Simulation summary

Task: estimate the EAM (force field) result for Pd₃Co₃Ni (space group #107).
Answer: volume per atom 12.8 A^3/atom

Task: estimate the GGA-PBEsol result for BaCaHg₂As₂ (space group #164).
Answer: density of states within about 0.2 eV of the Fermi energy 0.355 states/eV per atom

Q: What does GGA-PBEsol give for δ-TaN (space group #225)?
A: The elastic constant C44 is 64.07 GPa, the VRH Poisson's ratio is 0.338, the longitudinal acoustic velocity (polycrystalline average) is 5.867 km s⁻¹, the shear sound speed (polycrystalline) is 2.901 km s⁻¹ and the elastic-constant Debye temperature T_D is 443.2 K.

Task: estimate the HSE result for Ta₂Pt₂S₆TeSe (space group #8).
Answer: calculated bandgap 0.00 eV

Task: estimate the OFR2 result for AgZnAsO₄ (space group #82).
Answer: volume per atom 14.3 A^3/atom

Q: What does GGA-PBEsol give for Au₂AgIn (space group #139)?
A: The elastic-constant Debye temperature T_D is 160.8 K.

Q: What does AM05 give for V3Pd2Pt (space group P4/mmm)?
A: The density of states within about 0.2 eV of the Fermi energy is 0.850 states/eV per atom.

Q: What does GGA-PBEsol give for NbWFe₂Co₈ (space group #115) (+1.5% biaxial strain in the (100) plane)?
A: The density of states within about 0.4 eV of the Fermi energy is 1.312 states/eV per atom, the spin polarization near the Fermi level is -50.53 %, the largest local magnetic moment (spin contribution) is 2.650 Bohr magnetons, the strain energy per atom is 6.471 meV atom⁻¹ and the mean biaxial stress (tension positive) is 5.948 GPa.

Task: estimate the SCAN result for ordered ZnS₀.₅Se₀.₅ (space group #8) (Cm order with 61% unlike pairs) (remark: doubtful: it includes the strain energy of another functional's geometry).
Answer: energy difference ΔE with respect to the Cm arrangement having 44% dissimilar-atom pairs -3.096 meV atom⁻¹

Task: estimate the PET-OMAD-S (machine-learned potential) result for BaSbO₃ (space group #221) (at 2 GPa).
Answer: G_Hill 74.57 GPa, modulus of elasticity (Hill average) 187.9 GPa, elastic constant C11 256.8 GPa, elastic constant C12 67.44 GPa, elastic constant C44 63.53 GPa and VRH Poisson's ratio 0.260

Task: estimate the rev-vdW-DF2 result for Zr₂SnSe₆ (space group #162).
Answer: lowest zone-center optical phonon frequency (negative if imaginary) 37.43 cm⁻¹

Q: What does GGA-PBEsol give for RhBO3 (space group R-3c)?
A: The formation energy from the elements is -1.64 eV per atom.

Task: estimate the GGA-PBEsol result for MnCo₂Cu₄Pt (space group #42) (on the lattice of MnCo2Ni4Pt).
Answer: calculated bandgap 0.00 eV

Q: What does GGA-PBEsol give for Pt₄Se (space group #114)?
A: The volume per atom is 15.8 A^3/atom.

Task: estimate the GGA-PBEsol result for PtNiCu₂Al₆ (space group #156) (+0.5% biaxial strain in the (0001) plane).
Answer: volume per atom 14.8 A^3/atom

Q: What does MACE-MPA-0 (machine-learned potential) give for CoIrAl₂Cu₂ (space group #12)?
A: The B_0 is 159 GPa.